crystal & symmetry & method & density of states within about 0.4 eV of the Fermi level [states/eV per atom] \\
\hline
Al4NiPt3 & No. 123 & optB88-vdW & 0.378 \\